DFT results

[r2SCAN ΔSCF on r2SCAN+rVV10 geometries] hydroxylated monoclinic HfO2(-111) surface (2.3 terminal OH/nm², 2.3 bridging OH/nm²), C atom (bonded to 2 H, C and Al; C-C 1.54 Å, C-Al 1.98 Å) of intact adsorbed AlEt3, at a coverage of 0.76/nm² (remark: its lab check passed, but had no case like this; a bond of the surface opens): C 1s core-electron binding energy (CEBE) from the adsorbate-free substrate's vacuum level on a scale anchored to one measured line = 288.00 eV
[HSE06 ΔSCF on r2SCAN+rVV10 geometries] dried amorphous SiO2, with strained, exposed Si and 1.4 free OH per nm², C atom (bonded to H and 2 N; C-N 1.33 Å) of intact adsorbed 1,2,4-triazole, coverage 0.69 per nm² (remark: its lab check passed, but had no case like this; one small patch, and a learned potential made the glass; the surface is metastable, as it has a lower form; less sure, as electrons probably drifted into a level that the hole pulls down): C 1s core-electron binding energy (CEBE) from the adsorbate-free substrate's vacuum level on a scale anchored to one measured line = 294.50 eV
[r2SCAN ΔSCF on r2SCAN+rVV10 geometries] Ru(0001), with a quarter layer of O in hcp hollows (2×2), C atom (bonded to 3 H and C) of intact adsorbed BuOH, coverage 0.99 per nm² (remark: its lab check passed, but had no case like this; the hole is probably overscreened in this small cell): carbon 1s electron binding energy below the Fermi level after calibration against a single experimental peak = 284.47 eV
[r2SCAN ΔSCF on r2SCAN+rVV10 geometries] bare CoSi2(111), ending in a Si-Co-Si trilayer, C atom (bonded to 2 H, C and S) of intact adsorbed EtSH, coverage 0.91 per nm² (remark: its lab check passed, but had no case like this): carbon 1s electron binding energy below the Fermi level after calibration against a single experimental peak = 284.83 eV
[r2SCAN ΔSCF on r2SCAN+rVV10 geometries] clean Ir(111), C atom (bonded to O and W; one of 4 alike) of intact adsorbed W(CO)6, at a coverage of 0.98/nm² (remark: its lab check passed, but had no case like this; at best metastable, as a reacted form is lower): carbon 1s electron binding energy below the Fermi level after calibration against a single experimental peak = 285.95 eV
[PBEsol ΔSCF on r2SCAN+rVV10 geometries] Mo(110), with half a layer of O in threefold hollows (2×1), C atom (bonded to 3 H and C; 2.9 Å above the adsorbate-free surface's top heavy atom) of intact adsorbed AlEt3, coverage 0.89 per nm² (remark: its lab check passed, but had no case like this; at best metastable, as a reacted form is lower): carbon 1s electron binding energy below the Fermi level after calibration against a single experimental peak = 284.23 eV
[r2SCAN ΔSCF on r2SCAN+rVV10 geometries] adsorbate-free Si(100) with buckled Si-Si dimers in a p(2×2) arrangement, C atom (bonded to 3 F and C) of intact adsorbed CF3COOH, at a coverage of 0.85/nm² (remark: at best metastable, as a reacted form is lower; less sure, as electrons probably drifted into a level that the hole pulls down): C 1s core-electron binding energy (CEBE) from the adsorbate-free substrate's vacuum level on a scale anchored to one measured line = 296.75 eV
[r2SCAN ΔSCF on r2SCAN+rVV10 geometries] (0001)-oriented α-Al2O3 with its surface hydroxylated to 15.3 bridging OH per nm², C atom (in C10H24MoN3; bonded to N and 3 C; one of 2 alike) of the adsorbed product of the step O-H* + Mo(NtBu)2(NMe2)2 → O-Mo(NtBu)2(NMe2)* + HNMe2, at a coverage of 0.73/nm² (remark: its lab check passed, but had no case like this; the product may have lower forms): C 1s core-electron binding energy (CEBE) from the adsorbate-free substrate's vacuum level on a scale anchored to one measured line = 290.50 eV